TASK predicts that N2IBrCl2 (P-1) (remark: doubtful) has a hole mass (harmonic mean over directions) of 1.569 m_e.